Calculations on an O atom (bonded to 1 In, 1 Ga and 1 Zn; 2.70 Å from the defect) at interstitial H (charge -1; as H on metal; nearest metals Zn at 1.8 Å, In at 1.9 Å, In at 2.8 Å, Ga at 2.8 Å and In at 3.1 Å) in amorphous InGaZnO4 of low density (5.24 g/cm³) with LAK on r2SCAN geometries (remark: such values missed their lab check; a learned potential made the glass; usually not the lowest form at this charge; the sign means little, as η is near 1) yield a quadrupole coupling C_Q of ¹⁷O of -4.02 MHz.